Calculated properties

BeZnTe2 (Pna21), (010) surface, 12.4 Å film by PBEsol -> surface energy 0.37 J/m²